Computed values

Formula & Case & Theory & Remark & d$_{min}$(C–Co), adsorbate C to surface Co [Å] & d$_{min}$(C–Al), adsorbate C to surface Al [Å] & Intramolecular C–N bond length of the adsorbed species [Å] \\
\hline
CN adsorbed on Al/Co-terminated CoAl(110) precovered with 6.6 Al(CH3) per nm² & 0.91 nm² cell & rev-vdW-DF2 & the program warned about an electronic state & 1.82 & 2.28 & 1.21 \\